DFT results

r²SCAN (our DFT code, on VASP's structure) run on P-for-Si substitution in layer 2 of a-Co0.50Si0.50/Si interface sample 1 (site 2, NN: 1 Co + 4 Si) finished: energy of segregation from the bulk = -0.79 eV, ΔSBH for electrons = -0.130 eV